| Formula | Case | Method | Remark | Result |
|---|---|---|---|---|
| anatase TiO2 with 1 Al for Ti and 1 F for O in 8 formula units | lowest arrangement found, stress-free, space group Cm, the ideal anatase cell's axes a ≤ b, single domain at 0 K and fixed strain | r²SCAN+rVV10 with PBEsol's Born charges and ε∞ | this method missed its lab check | mean zero-frequency dielectric permittivity ε(0) 39.1; static relative permittivity along the a axis 48.0; static permittivity ε_b 46.7; static k value in the c direction 22.7 |
| polar orthorhombic (Pca21) Hf0.5Zr0.5O2 with Se on 3.12% of the anion sites | fully relaxed, single Hf16Zr16O62Se2 SQS | DFT-PBEsol | - | mean static relative permittivity at constant strain 26.7; static relative permittivity ε_r along the long axis a at constant strain 23.2; constant-strain static dielectric constant, b-axis component 27.7; ε_33^S (static, polar axis c) 29.3 |